{"formula": "hexagonal La2O3", "sg": "No. 164", "case": "Si at the La position (Si_La), charge 0, spin 1/2, about Cs symmetry, nucleus: Si with 4 O at 1.65 to 1.68 Å, part of the defect, 3.95 Å from the atom with the most spin", "xc": "r2SCAN on HSE06 geometries", "remark": "this charge is never the stable one; probably depends on the cell's size; the isotropic part lacks core polarization", "²⁹Si isotropic hyperfine coupling constant [MHz]": -15.2, "axial spin-dipolar term b of the ²⁹Si A-tensor (A∥ = a_iso + 2b) [MHz]": -0.37}
{"formula": "Ga2O3 with an amorphous structure", "case": "reaction Ga-O + HBr → Ga-Br + H-O of one molecule with one Ga-O bond, attack at the Ga of one GaO6 unit, 2.01 Å bond taken as typical, leaving O shared by 3 Ga at 107° and 131° to this bond", "xc": "PBE0-D3(BJ) on r2SCAN+rVV10 geometries", "remark": "a learned potential made the glass; the molecule falls apart with no barrier", "calculated Γ–Γ gap of the periodic cell in the product configuration [eV]": 4.53}
{"formula": "amorphous gallium zinc oxide with an atomic Ga:Zn ratio of 2:1", "case": "O atom (bonded to 2 Ga and 1 Zn; 2.45 Å from the defect) at an O vacancy with one H 3.0 Å away (charge -1; as H on metal; the missing O was bonded to 2 Ga and 2 Zn; the metals nearest to the vacant site are Ga at 1.1 Å, Ga at 1.7 Å, Zn at 2.5 Å, Ga at 3.2 Å and Zn at 3.4 Å)", "xc": "DFT (r2SCAN)", "remark": "such values missed their lab check; a learned potential made the glass; metals trap two of the electrons; includes a lasting rearrangement of the glass", "NQCC C_Q for ¹⁷O [MHz]": 4.96, "asymmetry ηQ of the quadrupole coupling tensor": 0.41}
{"formula": "initially bare Si(111), with adatoms and rest atoms (2×2), after adsorbing 11.7 Br per nm²", "case": "1.53 nm² cell", "xc": "r2SCAN+rVV10", "remark": "a rebuilt layer, which a real surface needn't reach; from a provisional projection; this coverage is unstable against its neighbours, or a lower structure was missed", "average Br–Si ICOHP of added Br bonded to 1 Si [eV]": -6.23, "ICOBI_avg (Br–Si) for added Br with 1 Br–Si bonds": 0.91}